* Hg3AsS4Cl (P63mc): r2SCAN+SOC ratio of a-axis electrical conductivity to relaxation time at 900 K without doping 0.00026 ×10¹⁸ per Ω m s, relaxation-time-normalized electrical conductivity of the undoped crystal parallel to the c axis at 900 K 0.00016 ×10¹⁸ per Ω m s